Computed values

## orthorhombic Am$_4$Br$_4$O$_3$ [Pmm2]
r²SCAN+rVV10 results
calculated band gap: 0.00 eV

## trigonal Br$_6$CaCsTb [P$\bar{3}$1c]
HSE06 results
remark: 4f levels left out
calculated band gap: 5.93 eV

## tetragonal Mo$_2$O$_5$ [I$\bar{4}$]
HSE06 results
calculated band gap: 0.00 eV

## monoclinic AsK$_2$LiO$_4$ [C2/m]
r2SCAN results
calculated band gap: 4.80 eV